At the r2SCAN+rVV10 level, a surface O atom (bonded to H and Si, and to Zr of the adsorbate; donating an H bond to O; 0.1 Å above the adsorbate-free surface's top heavy atom; one of 2 alike) beside intact adsorbed ZrCl4 on α-quartz SiO2(0001) with a geminal silanol surface concentration of 9.7 × 10¹⁴ cm⁻² (surface coverage 0.70 nm⁻²) shows an interatomic distance between bonded O and H atoms of 0.99 Å, an interatomic distance between bonded O and Si atoms of 1.67 Å, an interatomic distance of the O-Zr bond (substrate to adsorbate) of 2.33 Å and a H···O distance as donor D in D–H···O of 1.95 Å.